Simulation summary

an extra Na atom in amorphous SiOₓ with x = 1.5, Fermi level at mid-gap | PBEsol on r2SCAN geometries (remark: not checked against measurements; the glass is a bond-switching model) | equilibrium charge state 1 e
β-Si3N4(0001) with 6.0 NH2 and 6.0 NH per nm², band of the antisymmetric N-H stretch of weakly hydrogen-bonded NH2 bonded to Si (one mode per cell) at the reacting site after the step N-H* + SiMe2(NMe2)2 → N-SiMe2(NMe2)* + HNMe2, 1.5 nm² cell | PBEsol (remark: not checked against measurements; the product may have lower forms) | IIR per cell (E ⊥ surface) 15 km/mol
low quartz (SiO2), nearest-neighbor C_Si–Sn_Si pair, charge +1, spin 1/2, about C1 symmetry, nucleus: Si with 4 O at 1.61 to 1.62 Å, 4.22 Å from the atom with the most spin | HSE06 | atomic spin population (Voronoi partitioning) 0.000 electrons
Cu2O(100) with bridging OH at an areal density of 5.6/nm², standing in for copper's native oxide, reaction O-H* + MoO2Br2 → O-MoO2Br* + HBr, 1.43 nm² cell, gas at 10 Pa | transition-state theory on HSE06-D3(BJ)//r2SCAN+rVV10 (remark: r2SCAN+rVV10 missed its lab check on sticking probabilities; the path was followed in a higher electronic state) | common logarithm of the rate coefficient for the reverse process (per second) at 250 °C 6.2 | log10 of the probability of reaction per gas-surface collision at 250 °C 0.0
rhombohedral LiNbO3 [R3c, rhombohedral], Al_i | HSE06 (remark: a lower state may be missing; the guest may have taken a host atom's site; this method missed its lab check on levels) | zero-phonon line for hole capture in charge state +2 4.41 eV | Franck–Condon shift for hole capture at charge +2 0.71 eV | mean energy of the phonons coupled to hole capture by a centre of charge +2 89 meV | lower limit on the Huang–Rhys factor for hole capture by a center of charge +2 8.0 | classical activation barrier to radiationless hole capture at a centre of charge +2 4.84 eV | emission peak energy for radiative hole capture in charge state +2 3.70 eV
gas-phase reaction MoCl5 → MoCl4 + Cl | ωB97M-V//PBE0-D3(BJ) | heat of reaction, ΔH, at 298 K 165.0 kJ/mol
a-In-Ga-O (cation ratio In:Ga = 1:1), Ga atom (bonded to 4 O and 1 H; to 5 O without the defect; 2.08 Å from the defect) at an O vacancy holding one H (charge +1; as H on metal; the missing O was bonded to 2 In and 2 Ga; nearest metals In at 2.2 Å, Ga at 2.4 Å, Ga at 2.4 Å, In at 2.8 Å and Ga at 3.4 Å) | LAK on r2SCAN geometries (remark: such values missed their lab check; a learned potential made the glass) | NQCC C_Q for Ga-71 22.0 MHz
pair of neutral Ca and Sc atoms in vacuum, lowest electronic state found, relative to the separate atoms | scalar-relativistic r2SCAN (remark: not checked against measurements) | interaction energy at a separation of 0.5 Å 894.4 eV | interaction energy at a separation of 0.6 Å 536.1 eV | interaction energy at a separation of 0.7 Å 327.5 eV | interaction energy at a separation of 0.8 Å 197.8 eV | interaction energy at a separation of 0.9 Å 125.2 eV | interaction energy at a separation of 1 Å 84.53 eV
*SiHN(C(CH3)(NCH3))(CH3) → *SiN(C(CH3)(NCH3))(CH3) + *H over Ir(111) | harmonic transition-state theory on optB88-vdW//rev-vdW-DF2 (remark: the same calculation in rev-vdW-DF2 missed its lab check on barriers) | base-10 logarithm of the forward reaction rate constant in s⁻¹ at 200 °C 4.1 | base-10 logarithm of the forward reaction rate constant in s⁻¹ at 300 °C 5.6 | base-10 logarithm of the forward reaction rate constant in s⁻¹ at 400 °C 6.6 | log10(k_rev/s⁻¹) at 300 °C, per site at unit coverages 5.3
Lu5Pb3 [P6_3/mcm, hexagonal], r2SCAN structure | HSE06 | Sharvin conductance per unit area through the (0001) plane 0.214 ×10¹⁵ S/m² | Sharvin conductance per unit area through the (10-10) plane 0.156 ×10¹⁵ S/m² | Sharvin conductance per unit area through the (11-20) plane 0.159 ×10¹⁵ S/m² | Sharvin conductance per unit area through the (10-11) plane 0.196 ×10¹⁵ S/m²
the gas-phase reaction Ti(NEtMe)(OMe)3 → Ti(NHMe)(OMe)3 + C2H4 | PBE0-D3(BJ) (remark: not checked against measurements) | ΔrH(298 K) 98.2 kJ/mol | ΔS(298 K, 1 bar) for the reaction 172 J/(mol K)
bare (111)-oriented aluminum surface, Cl atom (in ClMoO2; bonded to Mo) of the adsorbed product of the step MoO2Cl2 → MoO2Cl* + Cl*, coverage 0.91 per nm² | r2SCAN+rVV10 (remark: not fully relaxed in its magnetic state; the product may have lower forms) | bond length d(Cl-Mo) 2.31 Å | vertical distance above the highest heavy atom of the adsorbate-free surface 3.5 Å